Computed values

Crystal & Symmetry & Case & Theory & Result \\
\hline
Sc$_2$ZrZn$_3$ & P4/mmm & - & r²SCAN & E$_{form}$ -0.4 eV per atom \\
CoPd$_3$ & P4/mmm & biaxially strained by +2% in the (001) plane & SOGGA & frequency of the lowest Γ-point optical mode (negative values denote imaginary frequencies) 121.4 cm^-1 \\